Simulation summary

## LiLaNdSbO6 [P-1], (-112) face
DFT-r2SCAN results
surface energy γ: 1.2 J/m2

## Hf2Sn [Pnma], (013) face
DFT-r2SCAN results
surface energy γ: 1.6 J/m2

## MgPdAu4 [C2/m], (13-1) face
DFT-r2SCAN results
surface energy γ: 1.0 J/m2

## Sr2Ni5Zn5 [Pmmm], (001) face, NSP calculation
DFT-r2SCAN results
surface energy γ: 1.0 J/m2

## MgCu2 [P63/mmc], (20-21) face
DFT-r2SCAN results
surface energy γ: 1.4 J/m2

## Er2PtAu [Pmc21], (011) face
DFT-r2SCAN results
surface energy γ: 1.3 J/m2

## CdMoN2 [P63/mmc], (11-28) face
DFT-r2SCAN results
surface energy γ: 1.1 J/m2

## Sr2AuSb [Fm-3m], (111) face
DFT-r2SCAN results
surface energy γ: 0.5 J/m2

## FeCo3Al2 [P-3m1], (10-12) face
DFT-r2SCAN results
surface energy γ: 2.4 J/m2

## YMgCo2Ni2 [Imm2], (101) face
DFT-r2SCAN results
surface energy γ: 1.8 J/m2

## Pr2Rh2Cu [C2/c], (021) face
DFT-r2SCAN results
surface energy γ: 1.2 J/m2

## YRh2Si [P63/mmc], (10-10) face
DFT-r2SCAN results
surface energy γ: 1.9 J/m2

## YbNi4Cd [F-43m], (211) face
DFT-r2SCAN results
surface energy γ: 1.8 J/m2

## SmMnSbO [P4/nmm], (001) surface
DFT-r2SCAN results
remark: may be polar
surface energy γ: 1.3 J/m2

## Dy2GeCl2 [R-3m], (0001) face
r2SCAN+rVV10 results
surface energy γ: 0.1 J/m2

## MnBe3 [P4/mmm], (110) face
DFT-r2SCAN results
surface energy γ: 2.7 J/m2